DFT results

Task: estimate the rev-vdW-DF2 result for the band of the Si-O stretch of O bonded to Hf and Si (mixed with the Hf-O stretch of O bonded to Hf and Si; one mode per cell) at the reacting site after the step O-HfCl3* + H2 → O-HfHCl2* + HCl (earlier: HfCl4 binds at O-H and loses Cl as HCl) on α-cristobalite SiO2(101) with a single-silanol density of 4.9 nm⁻² (1.6 nm² cell) (remark: the product may have lower forms).
Answer: mean length of the stretching bonds 1.629 Å

Task: estimate the rev-vdW-DF2 result for the band of the C-C stretch of CH bonded to two C and Ru (mixed with the skeletal bend at Ru bonded to two C and 9 Ru; the 4th highest in wavenumber of 5 such; one mode per cell) at the reacting site after the step RuCp2 → Ru(C5H5)* + C5H5* on clean (0001) surface of ruthenium (1.0 nm² cell) (remark: the product may have lower forms).
Answer: mean length of the stretching bonds 1.467 Å

Q: What does r2SCAN+rVV10 give for the band of the Si-N stretch of NH2 bonded to Si (mixed with the motion of the slab's own bonds; the lower in wavenumber of 2 such; one mode per cell) at the reacting site after the step Ru(chd)(CO)3 → Ru(chd)(CO)2* + CO (chd = 1,3-cyclohexadiene) on β-Si3N4(0001) with 6.0 NH2 and 6.0 NH per nm² (1.5 nm² cell) (remark: the product may have lower forms)?
A: The mean length of the stretching bonds is 1.746 Å, the Cartesian force constant between the bond's two atoms (along the bond) is 18.1 eV/Å² and the share of the named motion in the band is 77 %.

Q: What does r2SCAN+rVV10 give for the band of the Ti-O stretch of O bonded to Hf and Ti (mixed with the bend of OH bonded to two Hf; one mode per cell) at the reacting site after the step O-H* + TiCl4 → O-TiCl3* + HCl on hydroxylated (-111)-oriented monoclinic HfO2 surface with 2.3 × 10¹⁴ terminal and 2.3 × 10¹⁴ bridging OH per cm² (1.3 nm² cell) (remark: the product may have lower forms)?
A: The mean length of the stretching bonds is 1.731 Å, the Cartesian force constant between the bond's two atoms (along the bond) is 25.6 eV/Å² and the share of the named motion in the band is 60 %.

Task: estimate the rev-vdW-DF2 result for the band of the P-H stretch of PH2 bonded to Ge (2 modes per cell) at the reacting site after the step PH3(g) → PH2* + H* (at two bonded surface atoms (bare Ge and bare Ge)) on Si(110) surface with all other sites capped by H (1.3 nm² cell) (remark: the product may have lower forms).
Answer: mean length of the stretching bonds 1.432 Å